According to DFT-LDA, ordered Mg₀.₇₅Cd₀.₂₅F₂ [Cmmm] has a cell volume per atom of 11.7 Å³/atom.
According to HSE06 hybrid DFT, Mn₆GaSn [P4/mmm] (remark: not the ground state; doubtful) has a cell volume per atom of 18.1 Å³/atom.
At the DFT-LDA level, CuSiPS [R3m] (on the lattice of CuSiAsS) (remark: doubtful: the gap is so narrow that the bands may be crossed or inverted) shows a calculated min. direct gap of 0.441 eV.
According to rev-vdW-DF2, PbSi₆C₃ [R3m] has a D(E) averaged from about 0.2 eV below to about 0.2 eV above EF of 0.157 states/eV per atom.
At the HSE06 hybrid DFT level, Sr₃Ge₂O₇ [I4/mmm] shows a cell volume per atom of 12.1 Å³/atom.
At the r2SCAN meta-GGA level, CuScSnSe₄ [Imma] shows a ρ_calc of 5.427 g/cm3, a ⟨dNN⟩ of 2.506 Å, an a-axis length of 7.698 Å, a b-axis length of 7.857 Å, a c of 10.99 Å and an average distance from the Sc site to its 6 nearest neighbors of 2.711 Å.
At the MACE-MPA-0 (machine-learned potential) level, CdHg3MgSe5 [R3m] (at 1.5 GPa) shows a cell volume per atom of 29.1 Å³/atom.
At the PET-OMat-S (machine-learned potential) level, AgFeI₄ [C2] shows a cell volume per atom of 43.3 Å³/atom.
At the r2SCAN meta-GGA level, BaPt2P [I41/amd] (+4.5% biaxial strain in the (110) plane, other dimensions held) shows a D(E) averaged from about 0.2 eV below to about 0.2 eV above EF of 0.311 states/eV per atom, an energy relative to the unstrained structure of 66.28 meV atom⁻¹ and a mean in-plane stress σ∥ (positive = tensile) of 8.070 GPa.
At the rev-vdW-DF2 level, ordered In₀.₇₅Ga₀.₂₅S [Cm] shows a calculated min. direct gap of 0.668 eV.
At the r2SCAN+rVV10 level, Ti₃VSe₈ [P3̄m1] shows a magnetic moment of 0.09 μB per atom.
At the r2SCAN meta-GGA level, RbZnAuTe2 [Cmme] (-2.4% biaxial strain in the (010) plane) shows a calculated min. direct gap of 1.901 eV.